First-principles data

Calculations on oxygen-deficient ferroelectric o-phase ZrO2 (Pca2_1), uncompensated, O-site vacancy fraction 6.25% (stress-free, Zr32O60 cell) with r2SCAN+rVV10 yield an effective coordination number of Zr of 6.3, a mean bond length of Zr of 2.141 Å, an effective coordination number of O of 3.4 and a mean bond length of O of 2.139 Å.
Calculations on lithium-intercalated graphite (LiC6) ((10-10) top surface, current along [0001], single crystal with fully diffuse surfaces) with r2SCAN + a Boltzmann size-effect model (remark: not checked against measurements; its bulk resistivity comes from a calculation that missed its lab check) yield a thin-film resistivity at 295 K (5 nm thick) of 64.1 μΩ cm, a thin-film resistivity at 295 K (10 nm thick) of 43.3 μΩ cm and a thin-film resistivity at 295 K (20 nm thick) of 30.7 μΩ cm.
Calculations on a near-interface O vacancy with added NH, for a-SiO2 on a-InGaZnO4 (6.4 Å into the amorphous InGaZnO4 from interface 1) with DFT (r2SCAN) (remark: one site in one model; not checked against measurements) yield a binding energy (positive if bound) relative to a free NH radical (charge +1 before and after) of 3.65 eV and a binding energy (positive if bound) relative to a free NH radical (charge 0 before and after) of 4.75 eV.
With LAK on r2SCAN geometries, we obtain for a Ga atom (bonded to 5 O; 3.28 Å from the defect) at interstitial H (charge -1; as a hydroxyl; nearest metals In at 2.7 Å, In at 2.7 Å, In at 2.7 Å, Ga at 2.8 Å and In at 3.2 Å) in amorphous In-Ga oxide (In:Ga = 3:1) (remark: such values missed their lab check; a learned potential made the glass; metals trap two of the electrons, and in HSE06 such forms are almost never as stable as charge +1; includes a lasting rearrangement of the glass) a quadrupole coupling C_Q of ⁷¹Ga of -19.7 MHz.
With B2GP-PLYP-D3(BJ)//ωB97X-D3(BJ), we obtain for dissociative electron attachment to gas-phase SeF2 yielding F⁻ and SeF (remark: not checked against measurements) a thermochemical threshold energy at 0 K of 0.12 eV.
Calculations on the reaction BBrI(g) + e⁻ → BBr⁺(g) + I(g) + 2e⁻ with r2SCAN-D4//ωB97X-D3(BJ) (remark: not checked against measurements) yield a thermochemical threshold energy at 0 K of 11.71 eV.
Calculations on an O atom (neighbours Ga at 1.81 Å (which has 4 O), Zn at 1.93 Å (5 O), Zn at 2.00 Å (4 O)) in amorphous mixed oxide of indium, gallium and zinc in the atomic proportions 1:1:2 (defect-free, quenched sample 3, 1 eV broadening, energy scale calibrated to ZnO's measured peak) with LAK with a full core hole on r2SCAN geometries (remark: not checked against measurements; a learned potential made the glass) yield a peak cross-section of the O K-edge absorption (1st of 2 peaks) of 1.16 Mb and a peak cross-section of the O K-edge absorption (2nd of 2 peaks) of 0.59 Mb.
Calculations on the reaction CH3CH* → CH3C* + H* on N/Ti-terminated TiN(100) with harmonic transition-state theory on rev-vdW-DF2 (remark: this method missed its lab check on barriers) yield a log10 of the forward rate constant in s⁻¹ (200 °C) of 3.9, a log10 of the forward rate constant in s⁻¹ (300 °C) of 5.5, a log10 of the forward rate constant in s⁻¹ (400 °C) of 6.7 and a log10 of the backward rate constant in s⁻¹ (300 °C, per site at unit coverages) of 10.8.
With hybrid DFT (HSE06), we obtain for interstitial Cl in rutile SnO2 in P42/mnm (in the lowest form on its migration path) (remark: a rival form or path lies close; not checked against measurements) a relaxation volume (charge +1, Fermi level at the valence band top) of 17.2 Å³ and a relaxation volume (charge +1, Fermi level at the conduction band bottom) of 26.0 Å³.
Calculations on SnCl4 adsorbed on amorphous SiO2 with 4.1 OH per nm² (coverage 0.69 per nm², intact) with r2SCAN+rVV10 (remark: this method missed its lab check; one small patch, and a learned potential made the glass; the surface is metastable, as it has a lower form) yield an adsorption energy (negative if bound) of -0.70 eV.
Calculations on the initial uptake of (benzene)(1,3-cyclohexadiene)ruthenium with no inhibitor on NH2/NH-terminated a-Si3N4 (4.3 and 4.3 nm⁻², respectively) versus OH-terminated a-SiO2 (4.1 nm⁻²) (precursor at 10 Pa) with transition-state theory on optB88-vdW//r2SCAN+rVV10 (no better than guessing on published processes) (remark: r2SCAN+rVV10 missed its lab check on sticking probabilities; first steps on ideal surfaces, not a film's selectivity; one patch of a glass that a learned potential made; the limits are for a further step that takes 1 s or no time; the slab has a lower form; this approach missed its lab check on selectivity; uptake on Si3N4 may be too low; uptake on SiO2 may be too low) yield a lower limit of log10 of the uptake rate on Si3N4 over that on SiO2 (150 °C) of -17.1, a lower limit of log10 of the uptake rate on Si3N4 over that on SiO2 (250 °C) of -16.9, a lower limit of log10 of the uptake rate on Si3N4 over that on SiO2 (350 °C) of -15.6, a upper limit of log10 of the uptake rate on Si3N4 over that on SiO2 (150 °C) of -10.7, a upper limit of log10 of the uptake rate on Si3N4 over that on SiO2 (250 °C) of -5.9 and a upper limit of log10 of the uptake rate on Si3N4 over that on SiO2 (350 °C) of -2.6.
Calculations on the cleavage of the Si–N bond of the silicon nitride cluster model Si(NHSiH3)2(NH2)-NHSiH3 by HF in aqueous solution (3 further explicit waters, etchant at 1 mol/L, an alternative to the lowest path found, associative path) with ωB97M-V/C-PCM//B3LYP-D4 (remark: this method missed its lab check; ωB97M-V's Si-N barriers are far below those from measured etch rates) yield a Gibbs energy barrier at 25 °C (largest rise from the reactants or any minimum reached first) of 71.5 kJ/mol.
With PBE0-D3(BJ)/SMD//B3LYP-D4 with no outer waters and a literature proton hydration energy, we obtain for the aqueous [Co(SO4)(H2O)5]⁺/[Co(SO4)(H2O)5] redox couple (ligand, in any protonation state: sulfate) (remark: the same calculation in ωB97M-V/SMD missed its lab check; the method's mean absolute error on like measurements is 0.38 V) a standard reduction potential vs SHE of 2.30 V.
With B2GP-PLYP-D3(BJ)//ωB97X-D3(BJ), we obtain for the gas-phase dissociative ionization e⁻ + C3H6 → allyl⁺ + H + 2 e⁻ (parent molecule: propene, allyl: allyl radical) (remark: this method's mean absolute error is over its lab check's limit) a thermochemical threshold energy at 0 K of 11.62 eV.
With scalar-relativistic r2SCAN, we obtain for a two-atom system of uncharged P and I in free space (lowest electronic state found) a highest occupied orbital energy (0.25 Å apart) of -2.81 eV, a highest occupied orbital energy (0.3 Å apart) of -2.90 eV, a highest occupied orbital energy (0.35 Å apart) of -2.14 eV, a highest occupied orbital energy (0.4 Å apart) of -1.29 eV, a highest occupied orbital energy (0.45 Å apart) of -2.13 eV and a highest occupied orbital energy (0.5 Å apart) of -3.15 eV.
Calculations on Pd in place of one Mo atom 2.1 Å below the Mo(110) surface with r2SCAN+rVV10 on rescaled rev-vdW-DF2 geometries (remark: the same calculation in rev-vdW-DF2 missed its lab check on pure metals) yield a substitution energy (Pd taken from solid Pd, Mo returned to solid Mo) of 0.95 eV and a segregation energy (from the like site 4.4 Å deep, negative if this site is favored) of 0.01 eV.
With r2SCAN ΔSCF, we obtain for Se on O's site in bixbyite In2O3 in Ia-3 (charge 0, atom: In with 5 O at 2.08 to 2.24 Å and 1 Se at 2.49 Å, 2.5 Å from the defect) (remark: such values missed their lab check, which had only other elements) a core-level In 3d binding-energy shift (relative to the same site in the perfect crystal) of 0.13 eV, a core-level In 3d binding-energy shift (relative to the mean over In's sites in the perfect crystal) of 0.09 eV, an initial-state part of the In 3d shift (relative to the same site in the perfect crystal) of 0.32 eV and a final-state (screening) part of the In 3d shift (relative to the same site in the perfect crystal) of -0.19 eV.
Calculations on F adsorbed on clean InP(110), coverage 1.4 nm⁻² (1.47 nm² cell) with RPBE//r2SCAN+rVV10 (remark: r2SCAN+rVV10 missed its lab check on level shifts) yield a shift of the vacuum level from the unmodified surface (against the potential deep in the slab) of 0.39 eV.
With HISS, we obtain for fluorine in an interstitial position in monoclinic hafnia in #14 (net spin 1 μB at charge 0 and 0 μB at charge -1, in a metastable form at charge -1) (remark: the host also self-traps holes; from an extrapolated curve; such barriers missed their lab check, and real ones can be far lower) a classical capture barrier from the configuration-coordinate curves (hole capture at charge -1) of 0.05 eV.
With DFT (r2SCAN), we obtain for the Σ25 (710)[001] symmetric tilt grain boundary in bcc W a radius of the largest interstitial hole, to the nearest nucleus of 2.37 Å.
Calculations on the gas-phase reaction [AlMe2(OtBu)]2 → 2 AlMe2(OtBu) with a collision-limit estimate on r2SCAN-D4//PBE0-D3(BJ) (remark: not checked against measurements) yield a log10 of an upper bound on the high-pressure rate constant in s⁻¹ (200 °C) of -6.7, a log10 of an upper bound on the high-pressure rate constant in s⁻¹ (300 °C) of -1.8 and a log10 of an upper bound on the high-pressure rate constant in s⁻¹ (400 °C) of 1.6.
With HSE06 ΔSCF on r2SCAN geometries, we obtain for a phosphorus substitutional on nitrogen neighboring a nitrogen interstitial in GaN (gallium(III) nitride) (charge +1, atom: Ga with 3 N at 1.87 to 2.26 Å, 1 P at 2.11 Å and 2 Ga at 2.59 to 2.62 Å, part of the defect) (remark: such values missed their lab check, which had only other elements) a core-level Ga 2p binding-energy shift (relative to the perfect crystal) of 0.75 eV.
With B2GP-PLYP-D3(BJ)//ωB97X-D3(BJ), we obtain for the gas-phase dissociative ionization e⁻ + Cu(acac)(CO) → Cu(CO) + acac⁺ (rearranged) + 2 e⁻ (acac: acetylacetonato) (remark: not checked against measurements) a thermochemical threshold energy at 0 K of 13.12 eV.
With DFT (PBEsol), we obtain for Pd segregated at the Σ5 (310)[001] symmetric tilt grain boundary in fcc Cu (one solute atom per 0.81 nm²) (remark: only its sign in r2SCAN was checked against measurements) a Rice-Wang change in the work of separation per solute atom (negative if embrittling) (solute at its most stable site on either fracture surface) of 0.38 eV.